## Ca6SO2F6 in P-31m
r²SCAN+D3(BJ)-ATM results
cell volume per atom: 15 Å3/atom